Within HSE06, a regular Si atom (as a self-trapping site) near the interface of HfO2/SiO2 on Si(001) (0.2 Å into the amorphous HfO2 from interface 2, the first interface of SiO2 with HfO2, at a site bonded to 4 O, Fermi level at the VBM of Si) (remark: one site in one model; not checked against measurements) is found to have an E_f(0) vs. as-built neutral site of 0.00 eV.
a regular Ge-Ge bond near the Ge(001)/GeO2 interface (nitrided GeO2) (1.1 Å into the Ge from interface 2, at a site bonded to 3 Ge + 1 N, Fermi level at the VBM of Ge) was studied in r²SCAN (remark: one site in one model; not checked against measurements), where its E_f(+2) vs. as-built neutral site equals 1.45 eV and its E_f(0) vs. as-built neutral site equals 0.00 eV.